Simulation summary

At the HSE06 hybrid DFT level, Ag$_3$AsSe$_4$ (space group No. 31) shows a calculated least direct gap of 0.97 eV.
At the r2SCAN+rVV10 level, AcSiSe$_3$ (space group No. 14) shows a volume of 27.6 Å³ per atom.
At the r2SCAN meta-GGA level, TaMo5 (space group C2/m) shows a bulk modulus of 262 GPa.
At the r2SCAN meta-GGA level, TiBi$_2$ (space group No. 140) shows a largest atomic moment of 0.80 μB, a magnetisation of 0.00 T, a size of the spin polarisation at Fermi level of 0.00 % and a lead of parallel spins over the best other order of -23 meV per magnetic atom.
At the r2SCAN+rVV10 level, interstitial He in HgSn3SbP (space group P21/m) shows a binding energy of one added He atom of -0.66 eV, a volume that one added He atom takes up of 11.1 Å³ and a change of the cell's net moment with one He atom added of 0.00 μB.
According to r2SCAN meta-GGA, SrIr2Ga3 (space group P6/mmm) has a net magnetic moment of 0.00 μB per atom.
At the r2SCAN+rVV10 level, the (120) face of ordered Mg$_{0.8}$Cd$_{0.2}$Te (space group No. 82) shows a surface energy of 0.45 J/m².
At the r2SCAN meta-GGA level, MnBe$_3$ (space group No. 123) shows a volume of 8.7 Å³ per atom.